Calculated properties

Within rev-vdW-DF2, the reaction Ru(chd)(CO)3* → Ru(chd)(CO)2* + CO* on Ru(0001) precovered with 3.8 NH per nm² (1.59 nm² cell, chd: 1,3-cyclohexadiene) is found to have a Ru-C bond length in the transition state (breaking bond) of 2.67 Å, a transition-state imaginary-mode wavenumber with immobile slab atoms, sign dropped of 113 cm-1, a transition-state net Bader charge of the adsorbate of -1.35 e and a ΔE_ZPE‡ for the forward reaction of -0.01 eV.